First-principles data

formula, space group, case, theory, result
tetragonal Ni2Nb5, #139, at 4 GPa, GGA-PBEsol, density of states N(E) averaged over approximately EF ± 0.2 eV 0.997 states/eV per atom
Nb2FeIr, P4/mmm, on the lattice of Hf2FeIr, r2SCAN meta-GGA, density of states N(E) averaged over approximately EF ± 0.2 eV 0.816 states/eV per atom; mean Fermi velocity ⟨vF⟩ 4.003 10⁵ m/s; spin polarization ratio near the Fermi energy 1.75 %; largest local magnetic moment (spin contribution) 2.806 Bohr magnetons
trigonal Ni2RhMo7, #156, -, DFT-LDA, density of states N(E) averaged over approximately EF ± 0.2 eV 1.017 states/eV per atom
orthorhombic Ni4CoPd, #47, -, GGA-PBEsol, density of states N(E) averaged over approximately EF ± 0.2 eV 1.321 states/eV per atom; spin polarization ratio near the Fermi energy -75.20 %; largest local magnetic moment (spin contribution) 1.779 Bohr magnetons
orthorhombic Ag2Co3Rh, #38, -, GGA-PBEsol, density of states N(E) averaged over approximately EF ± 0.2 eV 1.090 states/eV per atom; spin polarization ratio near the Fermi energy -70.30 %; largest local magnetic moment (spin contribution) 1.821 Bohr magnetons
trigonal InBAs2, #156, on the lattice of InBP2, GGA-PBEsol, density of states N(E) averaged over approximately EF ± 0.2 eV 0.227 states/eV per atom
monoclinic Nb4Ta2Ti, #12, -, GGA-PBEsol, density of states N(E) averaged over approximately EF ± 0.2 eV 1.470 states/eV per atom
cubic AuAgZr6, #200, -, HSE06 hybrid DFT, density of states N(E) averaged over approximately EF ± 0.2 eV 0.668 states/eV per atom
monoclinic NiPd2RuSi4, #6, +1% uniaxial strain along [010], r2SCAN meta-GGA, "density of states N(E) averaged over approximately EF ± 0.2 eV 0.228 states/eV per atom; strain energy 0.549 meV atom⁻¹; σ (uniaxial, tension positive) 1.169 GPa"
NiAs-type PtSb, #194, -, TM, density of states N(E) averaged over approximately EF ± 0.2 eV 0.449 states/eV per atom; mean Fermi velocity ⟨vF⟩ 7.509 10⁵ m/s
tetragonal CuHfSiAs, #129, +2.25% shear strain between [001] and [100], DFT-LDA, density of states N(E) averaged over approximately EF ± 0.2 eV 0.182 states/eV per atom
Ta2Mo5, C2/m, on the lattice of V2Mo5, r²SCAN+rVV10, density of states N(E) averaged over approximately EF ± 0.2 eV 0.461 states/eV per atom